Compound; Symmetry; Theory; Remark; Energy of mixing from Cd3Hg2Se4Te and Cd3Zn2Se4Te in the Cm structure [meV/atom]
monoclinic HgZnCd3Se4Te; Cm, #8; HSE06; doubtful: it includes the strain energy of another functional's geometry; 4.635